Computed values

Calculations on GeBi3SbTe7 (space group #156) (uniaxially strained by +2.4% along [11-20]) with PBE0@PBE (remark: doubtful: the step to a band edge, which was taken from another method's bands, may not hold here) yield a computed lowest direct bandgap of 0.897 eV.

Calculations on CsMn2Ta3O10 (space group #123) with PBE+U yield a max. atomic spin moment ms of 4.680 Bohr magnetons.

Calculations on Cd2AsCl (space group #156) (+2.4% (0001) biaxial strain, out-of-plane dimension fixed) with PET-OMAD-S+D3(BJ) (machine-learned potential) yield a minimum optical phonon frequency ω_min at the Γ point (imaginary modes negative) of 23.33 1/cm.

With DFT-PBEsol, we obtain for Fe3Pt5 (space group #6) a mean first-shell distance at the Pt site of 2.783 angstrom.

Calculations on GeSnSe2Te (space group #160) with rVV10 yield a volumetric mass density of 5.731 g/cm³, a ⟨dNN⟩ of 2.826 angstrom, a lattice parameter a of 4.066 angstrom, a unit-cell edge length c of 28.96 angstrom and a mean bond length between the Ge site and its 3 nearest neighbours of 2.696 angstrom.

With DFT-PBEsol, we obtain for BaCd2S3 (space group #65) (at 4 GPa) a lattice parameter a of 5.115 angstrom, a unit-cell edge length b of 14.99 angstrom, a unit-cell edge length c of 3.856 angstrom, a volumetric mass density of 5.147 g/cm³, a ⟨dNN⟩ of 2.598 angstrom and a min. Ba–1NN distance of 3.160 angstrom.

Calculations on SrYCo4C4 (space group #22) (biaxial ε∥ = -2%, (001) plane) with DFT-PBE yield a DOS within ~0.2 eV of EF of 0.697 states/eV per atom.

With DFT-PBEsol, we obtain for Y2PF3 (space group #65) (at 4 GPa) a directional harmonic mean hole mass ⟨1/mh*⟩⁻¹ of 1.838 m_0.

Calculations on InGa2AlAs4 (space group #6) (uniaxially strained by +2.4% along [010]) with DFT (LDA) (remark: doubtful: the gap is so narrow that the bands may be inverted) yield an electron effective mass m* of 0.02 m_0.

With DFT-PBEsol, we obtain for PtNi6 (space group #12) (FM state) a lattice parameter a of 10.74 angstrom, a unit-cell edge length b of 2.554 angstrom, a unit-cell edge length c of 6.112 angstrom, a volumetric mass density of 11.63 g/cm³, a ⟨dNN⟩ of 2.448 angstrom and an angle β between the conventional lattice vectors a and c of 111.2 deg.

With r2SCAN+D3(BJ), we obtain for NbMo3S8 (space group #25) (under +4.5% shear between [100] and [001]) a DOS within ~0.4 eV of EF of 0.225 states/eV per atom, an E_strained − E_unstrained of 9.198 meV atom⁻¹ and a shear stress of 3.610 GPa.

With MACE-MPA-0 (machine-learned potential), we obtain for Pb3Hg2S5 (space group #12) a formation enthalpy of -0.30 eV/atom.